Q: What does WC give for Li3TlTeSe2 (space group P4/mmm)?
A: The calculated bandgap energy is 0.00 eV.

Task: estimate the DFT (LDA) result for Ti2HgSn (space group Pmmm).
Answer: calculated bandgap energy 0.00 eV

As measured, bulk CdSe (zincblende, F-43m) has a band gap of 1.7 eV (300 K).
Q: What does HSEsol give for a (110)-oriented sphalerite-type cadmium(II) selenide surface (thickness t = 4.4 Å)?
A: The calculated bandgap energy is 2.74 eV.

Task: estimate the SCAN result for GaAl2P2As (space group Imm2).
Answer: calculated bandgap energy 1.75 eV

Q: What does DFT-HSE06 give for Ga2Al2P3As (space group Amm2)?
A: The calculated bandgap energy is 2.09 eV.

When BP (zinc blende, F-43m) is measured, the band gap is 2.0 eV.
Q: What does LAK give for wurtzite boron monophosphide (space group P63mc)?
A: The calculated bandgap energy is 1.63 eV.

Task: estimate the HSE06@PBE result for Sn2Hf3GeSi2O16 (space group Pmm2).
Answer: calculated bandgap energy 4.03 eV

Task: estimate the GLLB-SC result for a two-dimensional structure of WSeTe (space group P-3m1) (3-layer-thick film).
Answer: calculated bandgap energy 1.19 eV

Q: What does DFT-PBE give for a (100)-oriented RuPtO4 surface (space group Cmmm) (thickness t = 12.9 Å)?
A: The calculated bandgap energy is 0.00 eV.

Q: What does PW91 give for SrHfCO (space group R3m)?
A: The calculated bandgap energy is 1.02 eV.

Experiment gives bulk Ta2O5 (phase not stated) a band gap of 3.9 eV.
Q: What does HSE06@PBE give for the (010) surface of Ta2O5 (space group Cmmm) (6.5 Å film)?
A: The calculated bandgap energy is 3.83 eV.

Task: estimate the PBE0 result for In5Ga3Te2Se2S4 (space group P3m1).
Answer: calculated bandgap energy 1.22 eV